{"compound": "Ca2Ir2Al3", "space_group": "C2/m", "system": "neutral Ir-on-Al antisite (next to 3 Al and 3 Ir), 28-atom cell", "method": "HSE06", "N(E) within ~0.4 eV of EF [states/eV per atom]": 0.395}
{"compound": "LiS2Sn", "space_group": "R-3m", "system": "neutral Li_{i} center, cell size N_atoms = 28", "method": "MS2", "remark": "doubtful: the cells may differ in a second way, such as a distortion that only some of them made, so their differences needn't come from the stated change", "N(E) within ~0.4 eV of EF [states/eV per atom]": 0.143}
{"compound": "IrLiO6Sr3", "space_group": "R-3c", "system": "Ba_{Sr} center, sublattice concentration 1/12", "method": "HSE06", "total magnetic moment per cell [μB]": 8, "highest spin magnetic moment among all atomic sites [μB]": 1.023}
{"compound": "RhPtCu4", "space_group": "P4/mmm", "method": "PBEsol", "atomic volume [Å3/atom]": 12}
{"compound": "NiPt3O8", "space_group": "P-3m1", "method": "HSE06", "remark": "doubtful: it includes the strain energy of another functional's geometry", "energy of mixing ΔE_mix (reference states: NiO2 and PtO2, both in space group P-3m1) [meV per atom]": 23.34}
{"compound": "I6SnSr2", "space_group": "C2/m", "system": "ultrathin sheet, 1 layer thick", "method": "rVV10", "directional harmonic mean hole mass ⟨1/mh*⟩⁻¹ [m₀]": 1.202}
{"compound": "CrPd4", "space_group": "I4/m", "system": "(001) surface, 5.8 Å film", "method": "PBEsol", "remark": "not the ground state", "calculated VBM–CBM gap [eV]": 0.0}
{"compound": "In2O6VZn", "space_group": "P1", "system": "N_{O} center (site 3 of 6), sublattice concentration 1/18", "method": "HSE06", "ΔE_sub [eV]": 3.6}
{"compound": "AuAsO4", "space_group": "I-4", "system": "neutral O interstitial, 48-atom cell", "method": "WC", "calculated largest spacing between adjacent energy levels near the Fermi level [eV]": 1.286, "calculated electronic gap between occupied and empty levels [eV]": 1.286}
{"compound": "La8P4SSe2", "space_group": "C2/m", "method": "r2SCAN", "enthalpy of formation [eV atom⁻¹]": -1.9}
{"compound": "Ta4NiAl", "space_group": "P4/mcc", "system": "Ge substituting for Al, 1 in 4", "method": "HSE06", "ΔE_sub [eV]": -0.9}
{"compound": "CoGa6Ni2", "space_group": "P-3m1", "method": "MS1", "N(E) within ~0.4 eV of EF [states/eV per atom]": 0.486}